First-principles data

NbSi [No. 62] was studied in DFT (LDA) (remark: doubtful: it includes the strain energy of another functional's geometry), where its ΔE relative to Cmcm equals 16.03 meV atom⁻¹.
Ge3Pt2Si3Sr2 [No. 5] was studied in DFT-PBEsol, where its enthalpy of formation equals -0.7 eV per atom.
Within PBEsol+DMFT, CrGa4 [Im-3m] is found to have a largest lasting magnetic moment of any d shell in the paramagnetic regime of 0.095 μB, a maximum instantaneous local moment of a d shell of 1.929 μB and a QP mass enhancement of 1.191.
Within DFT-r2SCAN, AlNb2 [No. 139] is found to have an atomic volume of 17 Å³ per atom.
CuO6ScSi2 [No. 155] was studied in DFT-r2SCAN, where its calculated density equals 5.080 g cm⁻³, its mean nearest-neighbour distance equals 1.845 Å, its lattice constant a equals 4.932 Å, its unit-cell edge length c equals 12.13 Å and its mean Sc-site bond distance (CN = 3) equals 2.044 Å.
Within SevenNet-l3i5+D3(BJ) (machine-learned potential), BaCaO6Pd2 [No. 38] is found to have a shear modulus (VRH average) of 56.81 GPa, a VRH-averaged elastic modulus E of 148.2 GPa, a VRH Poisson's ratio of 0.304, an aggregate compressional wave velocity V_P of 5.614 km/s, a transverse elastic wave velocity in the polycrystal of 2.977 km/s and a Debye temperature from elastic constants of 425.7 K.
Within MACE-MPA-0 (machine-learned potential), CoSiSr [No. 129] is found to have a second-order elastic constant C44 of 20.76 GPa, a VRH Poisson's ratio of 0.257, an aggregate compressional wave velocity V_P of 4.201 km/s, a transverse elastic wave velocity in the polycrystal of 2.401 km/s and a Debye temperature from elastic constants of 281.0 K.
AuC2SnV4 [No. 187] was studied in DFT-PBEsol (remark: without LO-TO splitting), where its highest Γ-point phonon frequency equals 707 cm-1.
Within MS-B86bl, Cu2Ga2SSe3 [No. 5] is found to have an enthalpy of formation of -0.4 eV per atom.
Within DFT-PBEsol, Al2Ca3Se6 [No. 146] (remark: doubtful) is found to have a directional harmonic mean hole mass ⟨1/m_h*⟩⁻¹ of 2.085 m₀.
Ag3BaSi [No. 107] was studied in DFT-PBEsol, where its enthalpy of formation equals -0.2 eV per atom.
Within vdW-DF2, Cl2F6IRb3 [No. 12] (remark: doubtful: it relaxed to a cell whose proportions differ from the given one's by over 8%) is found to have a ΔE_mix vs. R-3m RbClF2 and R-3m RbIF2 of 1.116 meV atom⁻¹.
AlInN3Sc [No. 156] (external pressure of 4 GPa) was studied in DFT-HSE06, where its calculated direct gap E_g,dir equals 3.512 eV.
Within DFT-r2SCAN, HfZrIn [P4/nmm] is found to have a calculated density of 9.206 g cm⁻³, a mean nearest-neighbour distance of 2.993 Å, a lattice constant a of 4.210 Å, a unit-cell edge length c of 7.826 Å and a mean In-site bond distance (CN = 9) of 3.029 Å.
Within HSEsol, Cu2GeMnSe3Te [No. 8] is found to have an atomic volume of 23 Å³ per atom.
Within WC, AlAsSZn [No. 160] (-3.6% equibiaxial strain in (0001)) is found to have an energy relative to the unstrained structure of 27.10 meV atom⁻¹ and a mean in-plane stress σ_∥ (positive = tensile) of -5.889 GPa.
CMg2NTi4 [No. 164] was studied in HSE12s, where its atomic volume equals 15 Å³ per atom.
Ag2GaAlS4 [I-4] was studied in DFT-PBEsol (remark: without LO-TO splitting), where its highest Γ-point phonon frequency equals 425 cm-1.
Within revPBE0, HfO2 [Pca21] is found to have a calculated VBM–CBM gap of 6.8 eV. As measured, HfO2 (phase not stated) has a band gap of 5.6 eV (approximate, gate dielectric).
TaNbCo6 [Fm-3m] was studied in DFT-r2SCAN, where its mean density of states in a window of roughly ±0.2 eV centred on E_F equals 0.710 states/eV per atom.
ordered In0.25Al0.75N [No. 156] (external pressure of 16 GPa) was studied in GW (G0W0@r2SCAN), where its calculated VBM–CBM gap equals 3.1 eV.
Within DFT-PBEsol, B11 TiAg [P4/nmm] (+2.4% uniaxial strain along [110]) is found to have a lowest zone-center optical phonon frequency (negative if imaginary) of 93.10 cm-1.
Within MACE-MPA-0 (machine-learned potential), ordered Ta1.5Nb1.5Pt [No. 25] is found to have an enthalpy of formation of -0.4 eV per atom.
Within PET-OMat-S (machine-learned potential), CuV3 [No. 65] is found to have an enthalpy of formation of 0.0 eV per atom.
Within DFT-PBEsol, Ge4S2SeTe [No. 8] is found to have a calculated density of 5.317 g cm⁻³, a mean nearest-neighbour distance of 2.562 Å, a lattice constant a of 13.53 Å, a unit-cell edge length b of 3.914 Å, a unit-cell edge length c of 6.692 Å and a cell angle beta (conventional cell) of 98.34 °.
ordered Ga0.2Al0.8P [No. 82] was studied in DFT-r2SCAN, where its lattice constant a equals 8.655 Å, its unit-cell edge length c equals 5.474 Å, its calculated density equals 2.693 g cm⁻³, its mean nearest-neighbour distance equals 2.370 Å, its shortest P–neighbor distance in the first coordination shell equals 2.369 Å and its longest P bond length in the first coordination shell equals 2.371 Å.
Within PET-MAD-S 1.6 (machine-learned potential), AlAs2Ga2N [No. 44] is found to have a Debye temperature from elastic constants of 408.1 K.
Within EAM (force field), CoMo2Pt5 [No. 38] is found to have a shear modulus (VRH average) of 49.84 GPa, a VRH-averaged elastic modulus E of 139.0 GPa, a highest Gamma-point phonon wavenumber of the calculated cell of 205.3 cm-1, a ΔE_mix vs. P63/mmc MoCo3 and P63/mmc MoPt3 of -39.63 meV atom⁻¹, a VRH Poisson's ratio of 0.394 and an aggregate compressional wave velocity V_P of 4.088 km/s.
Ta2CrCu [Fm-3m] was studied in MACE-MPA-0 (machine-learned potential), where its atomic volume equals 15 Å³ per atom.
Within optB86b-vdW, Ge3MoNbTi3 [No. 99] (remark: doubtful: it includes the strain energy of another functional's geometry) is found to have an enthalpy of formation of -0.3 eV per atom.
H6LuRh [No. 166] was studied in DFT-r2SCAN, where its enthalpy of formation equals -0.4 eV per atom.
Ga5NP4 [No. 82] was studied in SCAN (remark: doubtful: it includes the strain energy of another functional's geometry), where its enthalpy of formation equals -0.4 eV per atom.